Calculated properties

optB88-vdW//rev-vdW-DF2 gives C₂H₂(ads) → 2 CH(ads) on Ru(0001) with 3.9 preadsorbed O atoms per nm² (1.02 nm² cell) (remark: the same calculation in rev-vdW-DF2 missed its lab check on clean surfaces' barriers) an activation barrier from the adsorbed reactant of 0.87 eV, a reverse activation barrier from the separately adsorbed products of 0.86 eV and an energy of the transition state less that on the clean surface, both relative to the gas of 0.62 eV.

RPBE//rev-vdW-DF2 predicts that the reaction cyclo[C(CC)CHCHCHCHCH]* → cyclo[C(CC)CCHCHCHCH]* + H* on Mo(111) has an activation barrier from the adsorbed reactant of 0.74 eV.

optB88-vdW//rev-vdW-DF2 gives the dissociation of adsorbed CH₂CHCHCHO into adsorbed CH₂CHCHCO and H on Rh(211) (remark: the same calculation in rev-vdW-DF2 missed its lab check) an activation barrier from the adsorbed reactant of 0.89 eV.